Simulation summary

* Rh (#225), substitutional Co dopant: RPBE + defect scattering theory (remark: the functionals differ widely) residual resistivity per atomic percent in the dilute limit 1.54 μΩ cm per at.%